DFT results

When monoclinic (P21/c) ZrO2 with Gd on 6.25% of the cation sites, Sc on 6.25% of the cation sites and compensating vacancies on 3.12% of the O sites (stress-free, one quasi-random Zr28Gd2Sc2O62 cell) is calculated with r2SCAN+rVV10, the average Z*_Born(Gd) is 4.02 e, the average Z*_Born(Zr) is 5.23 e, the average Z*_Born(Sc) is 3.91 e and the average Z*_Born(O) is -2.62 e.
When the bcc Mo(110) / Y-terminated CrB-type YSi(010) junction (bottom layer named first, 14:6 surface-cell coincidence, residual strain ≤ 1.2%, close-packed rows at 6° to those of the preceding crystal) is calculated with r2SCAN (remark: this method missed its lab check; an idealized interface), the W_a for YSi over Mo is 2.16 J/m2.
When Si–N scission by OH⁻(aq) at Si(NH2)2-NH in cyclo-Si(NH2)2NH(SiH2NH)2 (Si3N4 cluster model) (associative pathway, 3 additional explicit waters, etchant concentration 1 mol/L) is calculated with LC-ωPBE-D3(BJ)/SMD//B3LYP-D4 (remark: this method missed its lab check; the change with temperature is unreliable; ωB97M-V's Si-N barriers are far below those from measured etch rates), the log10(k_Eyring/s⁻¹) per bond at 80 °C with 1 mol/L etchant is 1.3.
We ran PBE0-D3(BJ)//ωB97X-D3(BJ) on the gas-phase ligand exchange Ni(CH2CHCH2)Cp + SiH3N(CH3)2 → Ni(N(CH3)2)Cp + SiH3CH2CHCH2 (remark: not checked against measurements; spin-contaminated; part of the path wasn't followed, so the barrier may be higher) and found that its enthalpy of the singlet transition state relative to the separated reactants at 298 K is 119.6 kJ mol⁻¹.
When the surface reaction CH2C* → CHC* + H* on the Si-terminated PtSi(011) surface (axes b < a < c) is calculated with rev-vdW-DF2 (remark: not checked against measurements; the surface itself rearranges), the reaction energy at infinite separation of the adsorbed species is -0.18 eV.
When K on Ga's site in β-Ga2O3 [C2/m] (on the 4i site with 6 O neighbours at a mean 2.00 Å, with the pure elements as reservoirs) is calculated with HSE06 (remark: a lower state may be missing; not checked against measurements), the midgap formation energy is 6.43 eV, the thermodynamically stable charge state at E_F = E_VBM + E_g/2 is -2 e, the formation energy at the VBM for charge state -1 is 9.04 eV and the formation energy at the VBM for charge state -2 is 10.65 eV.
We ran transition-state theory on r2SCAN+rVV10 on the reaction [C5HF6O2]* + Hf(NMe2)4 → NMe2* + [C5HF6O2]Hf(NMe2)3* (Hf(NMe2)4 = tetrakis(dimethylamido)hafnium) at a full inhibitor layer of hexafluoroacetylacetone (enol) (bound by Hhfac → C5HO2F6* + ½ H2; 2.7 per nm²) on bare Cu(111) (1.48 nm² cell, gas at 10 Pa) (remark: not checked against measurements; a surface atom is drawn up, over an unknown barrier; from a constrained structure, not a true saddle; the product can fall back, so it assumes a further step that takes 1 s; with estimated vibrations) and found that its log10 of the site-normalized net reaction rate in s⁻¹ at 150 °C, with competing channels neglected is -21.2, its log10 of the site-normalized net reaction rate in s⁻¹ at 250 °C, with competing channels neglected is -20.7 and its log10 of the site-normalized net reaction rate in s⁻¹ at 350 °C, with competing channels neglected is -20.3.
When the Si-H cleavage reaction between the OH⁻ anion and the native oxide layer on Si in aqueous media (cluster model: Si(OSiH3)3-H) (associative pathway, 3 additional explicit waters, etchant concentration 1 mol/L) is calculated with ωB97M-V/SMD//B3LYP-D4 (remark: this method missed its lab check), the relative electronic energy of the product complex (separated reactants set to zero) is -149.6 kJ mol⁻¹.